Simulation summary

Compound	Symmetry	Case	Theory	Remark	Result
In2Al4NP5	P1	neutral Al vacancy (site 3 of 4), 24-atom cell	WC	doubtful	M_tot per cell 0.017 μB; largest on-site spin moment 0.002 μB
ordered CuGa0.5Al0.5O2	C2/m	neutral copper vacancy defect, under +2.4% of biaxial strain in the (10-10) plane, 32-atom cell	r²SCAN+rVV10	-	M_tot per cell 1 μB; largest on-site spin moment 0.189 μB
LaLuSi2O7	C2	aluminum-on-silicon substitution, 25% Al	DFT (PBEsol)	-	M_tot per cell 0.924 μB; largest on-site spin moment 0.196 μB
La2CaSnO6	R-3	bismuth-on-tin substitution, 1 in 4	DFT (PBE)	-	M_tot per cell 0.924 μB; largest on-site spin moment 0.180 μB
cubic perovskite BaZrO3	-	arsenic-on-oxygen substitution, 8.33% As	BLYP	-	M_tot per cell 1 μB; largest on-site spin moment 0.329 μB
α-CsCl	Pm-3m	neutral cesium vacancy defect, 32-atom cell	r2SCAN meta-GGA	-	M_tot per cell 0.972 μB; largest on-site spin moment 0.070 μB
ordered Ga0.5Al0.5N	Cm	carbon-on-nitrogen substitution (site 2 of 6), 1 in 12	PBEsol+D3	doubtful	M_tot per cell 0.261 μB; largest on-site spin moment 0.090 μB
WMoS2Te2	P-6m2	neutral S vacancy, 24-atom cell	rev-vdW-DF2	doubtful: the moment doesn't fit the electron count, so bands are partly filled on this k-mesh	M_tot per cell 0.585 μB; largest on-site spin moment 0.174 μB
SiGe	P3m1	neutral Ge vacancy, 36-atom cell	r2SCAN meta-GGA	doubtful	M_tot per cell 0.500 μB; largest on-site spin moment 0.119 μB
NaBiTi2O6	R3	neutral bismuth vacancy defect, 40-atom cell	r2SCAN meta-GGA	-	M_tot per cell 1 μB; largest on-site spin moment 0.198 μB
ZrRuO4	Cmmm	neutral zirconium vacancy defect, 24-atom cell	r2SCAN meta-GGA	doubtful: the moment doesn't fit the electron count, so bands are partly filled on this k-mesh	M_tot per cell 1.375 μB; largest on-site spin moment 1.330 μB
ordered MoSSe0.5Te0.5	P3m1	neutral molybdenum-on-selenium antisite, 24-atom cell	DFT (PBEsol)	-	M_tot per cell 2 μB; largest on-site spin moment 1.710 μB
InGa3Al2P2As4	P1	neutral aluminum vacancy defect (site 3 of 4), 24-atom cell	r2SCAN meta-GGA	doubtful: the moment doesn't fit the electron count, so bands are partly filled on this k-mesh	M_tot per cell 0.749 μB; largest on-site spin moment 0.143 μB
HfSnSiGeO8	Imm2	Bi substituting for Sn, 1 in 4	DFT (PBEsol)	doubtful	M_tot per cell 0.924 μB
Sr2MgB2S6	C2/m	phosphorus-on-sulfur substitution (3-fold site), 1 in 18	DFT (PBEsol)	-	M_tot per cell 1 μB; largest on-site spin moment 0.166 μB
Al2TeSe	-	Pb substituting for Al (next to 1 Al and 3 Te) in a sheet, 1 in 18	revPBE+D3	doubtful: the moment doesn't fit the electron count, so bands are partly filled on this k-mesh	M_tot per cell 0.500 μB; largest on-site spin moment 0.063 μB